Task: estimate the PBE result for the TiMoGe2 (010) surface [P-6m2, No. 187] (6.1 Å film).
Answer: work function Φ 3.8 eV

Task: estimate the LDA result for a 2D slab of Pt2SSe2Te [P3m1, No. 156] (2 layers).
Answer: N(E) within ~0.2 eV of E_F 0.264 states/eV per atom

Task: estimate the PBEsol result for PtPdTe4 [P21/c, No. 14].
Answer: lattice parameter a 6.598 Å, b-axis lattice constant 6.587 Å, length of lattice vector c 6.567 Å, density 9.449 g/cm3, mean distance to the closest neighbouring atom 2.705 Å and lattice angle β of the conventional cell 90.84 degrees

Q: What does SevenNet-l3i5 (machine-learned potential) give for Co6Fe4NiPt [Fmm2, No. 42]?
A: The E_form is -0.1 eV/atom.

Q: What does LDA give for a 2D slab of 2H-WTe2 (1 layer)?
A: The valence band maximum below the vacuum level is 5.0 eV.

Task: estimate the PBE result for the TiCuAl (11-20) surface [P3m1, No. 156] (6.9 Å film).
Answer: work function Φ 3.7 eV

Task: estimate the PBE+D3(BJ) result for HfZrSSe3 [Pm, No. 6].
Answer: lattice parameter a 6.002 Å, b-axis lattice constant 3.704 Å, length of lattice vector c 6.398 Å, density 6.289 g/cm3, mean distance to the closest neighbouring atom 2.603 Å and lattice angle β of the conventional cell 90.27 degrees

Task: estimate the PET-OMat-S (machine-learned potential) result for Ti5MoN6 [C2/m, No. 12] (remark: without LO-TO splitting).
Answer: highest-frequency Γ mode without LO–TO splitting 576 cm-1

Q: What does PBE give for ZrHfO4 [I-4m2]?
A: The E_form is -3.5 eV/atom.

Q: What does PBEsol give for V substituting for Ti in Hf3TiN4 [Pm-3m] (1 in 4)?
A: The lattice parameter a is 4.433 Å, the mean distance between the dopant and its 6 nearest neighbours is 2.216 Å and the relative change in mean atomic volume is -0.191 %.

Task: estimate the PET-OMat-S (machine-learned potential) result for the CoNiCu (010) surface [Imm2, No. 44] (3.6 Å film).
Answer: surface formation energy 2.1 J m⁻²

Task: estimate the PBEsol result for a 2D slab of Cu2SO (remark: doubtful: the cell and its end members may not have kept one structure).
Answer: mixing energy relative to isostructural CuO and CuS sheets 176.5 meV/atom